- H$_4$MgO$_4$Zn, neutral oxygen-site vacancy (3-fold site) in a sheet, 20-atom supercell, referenced to the pure elements: LDA (remark: doubtful: it includes the strain energy of another functional's geometry) defect formation energy 4.2 eV
- orthorhombic CaGa in Cmcm, (100) surface, 5.9-Å-thick slab: GGA-PBEsol work function 3.0 eV
- CoNiGe2Si2 in R3m, (11-20) surface, 3.9 Å film: GGA-PBEsol work function 4.6 eV
- hexagonal FeLiN in P6$_3$mc, (11$\bar{2}$0) surface, 8.8-Å-thick slab: GGA-PBE (remark: doubtful: it includes the strain energy of another functional's geometry) surface energy 1.5 J/m2
- SiGeO4 in Cmmm, (010) surface, 9.3 Å film: GGA-PBE ionization energy 7.5 eV
- AuCu3-type YSn3 in Pm-3m, (111) surface, 10.7 Å film: GGA-PBEsol surface energy 0.5 J/m2
- tetragonal niobium monophosphide (NbP) in I4$_1$md, (110) surface, 10.6-Å-thick slab: GGA-PBEsol mean distance to the nearest neighbour 2.467 Å, distance between the film's outermost nuclei 9.463 Å, shortest distance between two atoms 2.373 Å
- ZrTiO2 in P321: MACE-MPA-0 (machine-learned potential) energy of formation -2.5 eV/atom